{"compound": "amorphous SiO2 with 4.1 OH per nm²", "system": "reaction O-[C4H12NSi]* + HfCp2Cl2 → O-Hf(C5H5)2Cl* + [C4H12NSi]Cl (HfCp2Cl2 = dichlorobis(cyclopentadienyl)hafnium) at a full inhibitor layer of bis(dimethylamino)dimethylsilane (bound by SiMe2(NMe2)2 + H* → SiC4H12N* + C2H7N; 2.1 per nm²), 1.45 nm² cell, gas at 10 Pa", "method": "transition-state theory on ωB97M-V//r2SCAN+rVV10", "remark": "not checked against measurements; a higher saddle may lie on the way; one patch of a glass that a learned potential made; the slab has a lower form; with estimated vibrations", "log10(r_net / s⁻¹) per site at 150 °C, competing reactions neglected": -28.0, "log10(r_net / s⁻¹) per site at 250 °C, competing reactions neglected": -23.2, "log10(r_net / s⁻¹) per site at 350 °C, competing reactions neglected": -20.0}
{"compound": "amorphous SiC:H with a hydrogen content of 42 at.% (simulation cell Si40C44H60)", "system": "one N2 molecule", "method": "transition-state theory on PBE0-D3(BJ) on r2SCAN+rVV10 geometries", "remark": "not checked against measurements; the glass is a bond-switching model; uncertain by an order of magnitude or more; a real film may be far more permeable; in some cells the top is approximate, as no saddle converged", "base-10 logarithm of the dilute-gas permeability P in mol/(m s Pa) at 25 °C, median across 5 cells": -48.2, "base-10 logarithm of the dilute-gas permeability P in mol/(m s Pa) at 200 °C, median across 5 cells": -36.1, "base-10 logarithm of the dilute-gas permeability P in mol/(m s Pa) at 400 °C, median across 5 cells": -29.9}
{"compound": "Al-terminated D022 Al3Nb(101) with a flat, clean surface", "system": "cut with its top layer 0.88 Å above the next (Al) layer, termination variant 1, primitive surface cell", "method": "PBEsol + Boltzmann transport", "remark": "the same calculation in r2SCAN missed its lab check on pure metals", "diffusivity of surface scattering, 1 - p (0 if perfectly specular)": 0.512, "resistivity increase due to surface scattering times film thickness, per surface, for thick films, averaged over the direction of current flow [μΩ cm nm]": 71.29, "resistivity size-effect coefficient per surface, Δρ × t, thick-film limit, transport along [010] [μΩ cm nm]": 27.27, "resistivity size-effect coefficient per surface, Δρ × t, thick-film limit, transport along [10-1] [μΩ cm nm]": 114.28, "surface diffuseness 1 − p of the unrelaxed structure (0 = fully specular)": 0.521, "excess resistivity × film thickness per surface, thick-film limit, assuming completely diffuse surface scattering [μΩ cm nm]": 139.25}
{"compound": "F-Si(100) surface (2×1, 1 F on each dimer atom)", "system": "etch step F2(g) → F (on a further Si) + F (on the site's neighbour Si and the site's own Sn), with the surface's Si-Sn (the named bond) parted (the first reaction of F2 near the Sn-Si back bond of (*Si)2SnF2; once the site has reacted with 1 F2; Sn in place of the reacting Si atom), 1.18 nm² surface cell", "method": "transition-state theory on HSE06-D3(BJ)//r2SCAN+rVV10", "remark": "r2SCAN+rVV10 missed its lab check on barriers; another bond may react more easily; the saddle may be that of another motion", "log10 of the forward rate per vacant site (s⁻¹) from the gas at a reactant partial pressure of 1 Torr and 25 °C": 2.6, "log10 of the forward rate per vacant site (s⁻¹) from the gas at a reactant partial pressure of 1 Torr and 250 °C": 3.0, "log10 of the forward rate per vacant site (s⁻¹) from the gas at a reactant partial pressure of 1 Torr and 600 °C": 3.3}
{"compound": "hydroxylated m-ZrO2(-111) with 4.5 × 10¹⁴ bridging OH/cm²", "system": "reaction O-H* + HfI4 → O-HfI3* + HI, 1.33 nm² supercell, gas pressure 10 Pa", "method": "transition-state theory on ωB97M-V//r2SCAN+rVV10", "remark": "r2SCAN+rVV10 missed its lab check on sticking probabilities; a lower path may exist; includes a rearrangement of the surface; other bonds change too", "Arrhenius activation energy referenced to the adsorbed state at 250 °C [eV]": 1.18, "decadic logarithm of the rate coefficient in s⁻¹ for reaction out of the adsorbed state at 250 °C": 1.8}
{"compound": "scandium-doped wurtzite Zn0.67Mg0.33O (4.17% of the cation sites) with 2.08% compensating cation vacancies", "system": "zero stress, single Zn29Mg16Sc2O48 SQS, monodomain state", "method": "LDA", "remark": "not checked against measurements", "e31 [C m⁻²]": -0.58, "e15 [C m⁻²]": -0.43, "piezoelectric modulus e31,f of a laterally clamped film [C m⁻²]": -1.80}
{"compound": "monoclinic hafnium(IV) oxide", "system": "F replacing O, three-coordinate oxygen site, defect charge +1", "method": "r2SCAN", "distance of the fluorine atom from its nominal lattice position [Å]": 0.06}
{"compound": "B3-type Al0.67Sc0.33N with In at 16.7% cation-site occupancy", "system": "zero stress, one Al24Sc16In8N48 special quasirandom structure (SQS)", "method": "PBEsol", "remark": "not checked against measurements", "cell length a [Å]": 4.629}
{"compound": "clean (110) surface of tungsten", "system": "tetrakis(dimethylamido)hafnium adsorbed on a full inhibitor layer of methanesulfonic acid (bound by MeSO3H → CH3SO3* + ½ H2; 6.1 per nm²), less one molecule per cell,, 1.48 nm² supercell, gas pressure 10 Pa", "method": "transition-state theory on optB88-vdW//r2SCAN+rVV10", "remark": "not checked against measurements; its electronic state is in doubt; with estimated vibrations", "common logarithm of the fraction of sites occupied by the intact molecule at equilibrium at 250 °C, disregarding reactions": -6.8}
{"compound": "isolated neutral H–Rh diatomic system", "system": "most stable electronic state found, E = 0 for the dissociated atoms", "method": "scalar-relativistic CCSD(T)", "remark": "not checked against measurements", "interaction potential at an internuclear distance of 0.05 Å [eV]": 8504.7, "interaction potential at an internuclear distance of 0.07 Å [eV]": 5316.3, "interaction potential at an internuclear distance of 0.1 Å [eV]": 3100.7, "interaction potential at an internuclear distance of 0.125 Å [eV]": 2144.3, "interaction potential at an internuclear distance of 0.15 Å [eV]": 1554.7, "interaction potential at an internuclear distance of 0.2 Å [eV]": 910.6}
{"compound": "amorphous 1:2:1 indium-gallium-zinc oxide", "system": "O atom (bonded to 2 Ga and 1 Zn; 3.24 Å from the defect) at interstitial H (charge -1; as a hydroxyl; nearest metals Ga at 2.4 Å, In at 2.5 Å, Ga at 3.0 Å, In at 3.3 Å and Ga at 3.3 Å)", "method": "LAK on r2SCAN geometries", "remark": "such values missed their lab check; a learned potential made the glass; metals trap two of the electrons, and in HSE06 such forms are almost never as stable as charge +1; includes a lasting rearrangement of the glass", "C_Q(¹⁷O) [MHz]": 4.90}
{"compound": "Mg at the (10-12)[1-210] symmetric tilt grain boundary in hcp Ru", "system": "1.46 solute atoms per nm²", "method": "r2SCAN", "remark": "this method missed its lab check", "ΔE_seg of the lowest-energy segregation site vs. the most stable bulk Ru site (negative = favourable) [eV]": -0.59}
{"compound": "the reaction RuCl2* → RuCl* + Cl* on Al-terminated RuAl(100)", "method": "optB88-vdW//rev-vdW-DF2", "remark": "the same calculation in rev-vdW-DF2 missed its lab check", "activation barrier relative to the adsorbed reactant [eV]": 0.27}
{"compound": "the gas-phase ion-pair formation e⁻ + PEt3 → PEt2⁻ + C2H5⁺ + e⁻", "method": "r2SCAN-D4//ωB97X-D3(BJ)", "remark": "not checked against measurements", "0 K thermochemical threshold energy [eV]": 10.31}
{"compound": "gas-phase ion-pair dissociation e⁻ + InF2Br → InFBr⁺ + F⁻ + e⁻", "method": "r2SCAN-D4//ωB97X-D3(BJ)", "remark": "not checked against measurements", "0 K thermochemical threshold energy [eV]": 9.50}
{"compound": "amorphous 10:1:1 indium-gallium-zinc oxide", "system": "In atom (bonded to 5 O at 1.99 to 2.26 Å), quenched, defect-free, sample ID 4", "method": "HSE06 on r2SCAN geometries", "remark": "such values missed their lab check, which had only other elements; a learned potential made the glass", "¹¹⁵In quadrupolar coupling constant C_Q [MHz]": -279}
{"compound": "gold", "space_group": "Fm-3m", "system": "niobium replacing gold at the intrinsic stacking fault on the (111) plane", "method": "r2SCAN", "remark": "not checked against measurements", "segregation energy at the site closest to the fault plane (negative = bound) [eV]": 0.094, "segregation energy at the lowest-energy site near the fault (negative = bound) [eV]": 0.015}
{"compound": "Si3N4/Si(001) stack", "system": "Si atom (bonded to 4 N at 1.70 to 1.78 Å; 3.1 Å from the defect's centre; 1.6 Å into the amorphous Si3N4 from the interface) at interstitial H (charge +1; 1.5 Å into the amorphous Si3N4 from the interface) in a stack", "method": "HSE06 ΔSCF", "remark": "atoms' shifts narrowly missed their lab check; one small model of the interface; the frozen core made Si's shifts 12% too large in test molecules; includes this model's interface dipole", "BE(Si 2p) − mean BE(Si 2p inside defect-free Si) [eV]": 2.82}
{"compound": "gaseous SiH⁻", "system": "anion of: silylidyne radical", "method": "ωB97M-V//ωB97X-D3(BJ)", "spin multiplicity of the lowest electronic state": 3}
{"compound": "MoP", "space_group": "P-6m2", "system": "Ru migration by the vacancy mechanism, on Mo's site, paired with a vacancy of Mo", "method": "r2SCAN", "remark": "not checked against measurements; a structure wasn't relaxed in its final electronic state", "vacancy–solute binding energy, positive for attraction [eV]": 0.19}
{"compound": "surface-hydroxylated (0001) α-Al2O3 (areal density of bridging OH = 15.3 nm⁻²)", "system": "C atom (in C6H17HfN2O; bonded to 2 H, N and C; one of 2 alike) of the adsorbed product of the step O-Hf(NEtMe)3* + H2O → O-Hf(NEtMe)2(OH)* + HNEtMe (earlier: Hf(NEtMe)4 binds at O-H and loses NEtMe as HNEtMe), adsorbate coverage of 0.73 per nm²", "method": "r2SCAN+rVV10", "remark": "the product may have lower forms", "shortest C-H bond distance [Å]": 1.09, "longest C-H bond distance [Å]": 1.10, "bond length d(C-N) [Å]": 1.46, "r(C-C) [Å]": 1.53, "height above the topmost non-hydrogen atom of the adsorbate-free surface [Å]": 3.7}
{"compound": "gas-phase reaction GeCl3(NHEt) → GeCl3 + NHEt", "method": "r2SCAN-D4//PBE0-D3(BJ)", "remark": "not checked against measurements", "enthalpy of bond dissociation at 298 K [kJ mol⁻¹]": 295.7}
{"compound": "gaseous As(SiH3)⁺", "system": "doublet, rearranged, cation of: (silyl)arsenic", "method": "ωB97X-D3(BJ)", "ZPE [eV]": 0.617, "minimum harmonic frequency ω_min [cm-1]": 412, "highest normal-mode frequency (harmonic) [cm-1]": 2321}
{"compound": "Al_Ga accompanied by added F near the interface of an a-SiO2 layer on a-InGaZnO4 (model #2)", "system": "6.4 Å into the a-InGaZnO4 from interface 1", "method": "HSE06", "remark": "one site in one model; its depth differs with its charge", "net spin magnetic moment in charge state +2 [μB]": 1, "Hirshfeld spin moment of the O atom carrying the most spin, charge state +2 [μB]": 0.55}
{"compound": "Al at an Ti site in a-Ti35Al15N50", "system": "averaged over the different sites", "method": "PBEsol on r2SCAN geometries", "remark": "not checked against measurements; a learned potential made the glass; sites were chosen for an easy hop of the host's atom", "binding energy with an adjacent titanium vacancy, positive when binding is favorable [eV]": 0.11}
{"compound": "process SiF2(OH)(CH3) + H2O → CH4 + SiF2(OH)2 in the aqueous phase", "system": "non-ionized species at 1 mol·L⁻¹ in pure water, solvent not modeled explicitly", "method": "DLPNO-CCSD(T)/CBS//B3LYP-D4 plus ωB97M-V/SMD solvation", "remark": "checked against only a few measurements", "free energy of reaction ΔG_r (T = 25 °C) [kJ mol⁻¹]": -90.8}
{"compound": "gas-phase reaction Rh(MeCp)(chd) → Rh(cyclo[CH2CHCHCHCHCH]) + MeCpH", "system": "MeCpH: 1-methylcyclopentadiene, chd: 1,3-cyclohexadiene", "method": "ωB97M(2)//PBE0-D3(BJ)", "remark": "the same calculation in ωB97M-V missed its lab check on main-group barriers; the saddle lies below the separated products", "enthalpy barrier at 298 K for one step [kJ mol⁻¹]": 308.6}
{"compound": "amorphous InGaZnO4", "system": "Zn atom (bonded to 4 O; 2.56 Å from the defect) at interstitial H (charge +1; as a hydroxyl; nearest metals Zn at 2.3 Å, Zn at 2.6 Å, Zn at 2.6 Å, Zn at 2.7 Å and Ga at 2.8 Å)", "method": "LAK on r2SCAN geometries", "remark": "such values missed their lab check; a learned potential made the glass", "C_Q (e²qQ/h) of ⁶⁷Zn [MHz]": 27.4}
{"compound": "gaseous ZnFI⁺", "system": "doublet, cation of: fluoroiodozinc", "method": "ωB97X-D3(BJ)", "net atomic charge of zinc in the Hirshfeld scheme [e]": 0.75, "net atomic charge of fluorine in the Hirshfeld scheme [e]": -0.30, "net atomic charge of iodine in the Hirshfeld scheme [e]": 0.55, "integrated spin density on the Zn atom (Hirshfeld partitioning)": 0.03, "integrated spin density on the F atom (Hirshfeld partitioning)": 0.00, "integrated spin density on the I atom (Hirshfeld partitioning)": 0.97}
{"compound": "nickel monoaluminide", "space_group": "Pm-3m", "system": "S_i migration", "method": "PBEsol + harmonic transition-state theory on rescaled r2SCAN geometries and vibrations", "remark": "not checked against measurements; the small cell strains the saddle, raising its energy; most of the impurity would be trapped at vacancies, so a measured diffusivity would be lower", "log10 diffusivity (m²/s, T = 100 °C)": -13.0, "log10 diffusivity (m²/s, T = 400 °C)": -10.5, "log10 diffusivity (m²/s, T = 800 °C)": -9.3, "effective activation energy of diffusivity, −k_B d(ln D)/d(1/T), at 400 °C [eV]": 0.42, "base-10 logarithm of the Arrhenius prefactor for diffusion in m²/s at 400 °C": -7.3}
{"compound": "platinum", "system": "substitutional vanadium", "method": "RPBE", "remark": "the same calculation in PBEsol missed its lab check", "isotropic elastic dipole (positive for lattice expansion) [eV]": -4.0}
{"compound": "Si dangling bond (backed by three Si) with added OH near the interface of Al2O3 on Si(001)", "system": "interface 1 (Al2O3 on the upper Si(001) face), 0.9 Å into the Si", "method": "r2SCAN", "remark": "one site in one model; shallow levels aren't counted; a lower structure may be missing; the passivant also bonds to other atoms", "q for all E_F within the Si band gap [e]": 0.00}